Within r2SCAN, the point defect Nb_Zr in Zr3O [R-3c, no. 167] (1 in 24) is found to have a unit cell dimension a of 5.649 Å, a unit-cell edge length c of 15.54 Å, a mean distance between the dopant and its 2 nearest neighbours of 2.220 Å and a ΔV_atom/V_atom of -0.803 %.
Within HSE06, N substituting for Se in Cd6SSe2Te3 [C222] (1 in 4) is found to have a computed energy of the lowest unoccupied state relative to the highest occupied state of 0.000 eV.
CsRbTlCl5 [Imm2, no. 44] was studied in HSE06, where its mixing energy relative to Cs2TlCl5 and Rb2TlCl5 in the I4mm structure equals 1.852 meV per atom.
Within r2SCAN, the MgLaNO(100) surface [Pca21, no. 29] (8.5 Å film) is found to have an E_vac − E_VBM of 3.60 eV.
As substituting for Sb (4-fold site) in BaPd2Sb2 [P4/nmm] (1 in 12) was studied in HSE06, where its average DOS within approximately ±0.4 eV of the Fermi level equals 0.430 states/eV per atom.
the IrSiTe(100) surface [P21/c, no. 14] (17.3 Å film) was studied in revTPSS (remark: doubtful: it includes the strain energy of another functional's geometry), where its γ_surf equals 0.91 J/m^2.
Pd substituting for Cu in SrCuBi [P63/mmc] (1 in 8) was studied in HSE06, where its computed energy of the lowest unoccupied state relative to the highest occupied state equals 0.000 eV.
Within LDA, AsNbO4 [Pc] is found to have a computed widest gap in the density of states around EF of 2.105 eV and a computed energy of the lowest unoccupied state relative to the highest occupied state of 2.105 eV.
Within r2SCAN, VTlF2 [R-3m, no. 166] is found to have a computed Eg of 0.00 eV.
the MoCo2(10-10) surface [P63/mmc, no. 194] (12.0 Å film) was studied in PBEsol, where its mean distance to the closest neighbouring atom equals 2.378 Å, its film thickness measured between the outermost atomic centers equals 10.85 Å and its minimum interatomic distance equals 2.199 Å.
The neutral point defect V_Pt (site 3 of 7) in Pt11In5 [P2/m, no. 10] (32-atom cell, Pt-rich) was studied in HSE06 (remark: doubtful: it includes the strain energy of another functional's geometry), where its formation energy E_f equals 1.26 eV.
Within EV93, the PtPd3Ag2(100) surface [P21/m, no. 11] (7.9 Å film) is found to have an average DOS within approximately ±0.2 eV of the Fermi level of 1.059 states/eV per atom.